Q: What does LDA give for monoclinic ordered Ga2Se0.5S0.5Te2 (space group Cm, #8) (remark: doubtful)?
A: The harmonic average of the effective mass of holes over crystal directions is 0.357 m_e.

Task: estimate the r²SCAN+D3(BJ) result for a nanosheet of monoclinic ZrPt2S2Se4 (space group Cm, #8) (4 layers).
Answer: harmonic average of the effective mass of holes over crystal directions 2.171 m_e

Task: estimate the PBEsol result for Ga3SiCP2N (space group Pm).
Answer: harmonic average of the effective mass of holes over crystal directions 0.370 m_e, arithmetic mean of the Voigt and Reuss shear moduli 80.38 GPa, isotropic Young's modulus in the Voigt–Reuss–Hill (VRH) scheme 199.6 GPa, ω_max(Γ) of the simulation cell 655.7 cm⁻¹, Ga3SiCN3–Ga3SiCP3 mixing energy (Pm endmembers as reference) 79.87 meV per atom and ν (Hill average) 0.242

Task: estimate the TM result for La2BiSbO4Te2 (space group Amm2).
Answer: harmonic average of the effective mass of holes over crystal directions 0.842 m_e

Task: estimate the r2SCAN result for monoclinic ordered CuAl0.5Ga0.5Te2 (space group C2, #5).
Answer: harmonic average of the effective mass of holes over crystal directions 0.243 m_e and CuGaTe2–CuAlTe2 mixing energy (I-42d endmembers as reference) 0.718 meV per atom

Q: What does PBEsol+U give for triclinic ordered Mo1.5W0.5OsTe4 (space group P1, #1)?
A: The harmonic average of the effective mass of holes over crystal directions is 0.489 m_e.

Q: What does r2SCAN give for orthorhombic FrAgS (space group Cmcm, #63)?
A: The harmonic average of the effective mass of holes over crystal directions is 1.087 m_e.

Task: estimate the rVV10 result for a nanosheet of rhombohedral ZrBrCl (space group R3m, #160) (1 layer).
Answer: harmonic average of the effective mass of holes over crystal directions 0.465 m_e